At the r2SCAN level, SrSeO₄ (strontium selenate) (space group I4₁/a, no. 88) shows an average Bader charge of Sr of 1.72 e, an average Bader charge of Se of 3.01 e and an average Bader charge of O of -1.18 e. According to r2SCAN, Ag3 F7 Sc1 (space group Cm, no. 8) has an average Bader charge of Ag of 0.98 e, an average Bader charge of Sc of 2.25 e and an average Bader charge of F of -0.74 e. According to r2SCAN, PtB (space group P-1) has an average Bader charge of Pt of -0.37 e and an average Bader charge of B of 0.37 e. At the r2SCAN level, Ni1 Si1 Y1 (space group P6̄m2, no. 187) shows an average Bader charge of Y of 1.76 e, an average Bader charge of Ni of -1.06 e and an average Bader charge of Si of -0.70 e.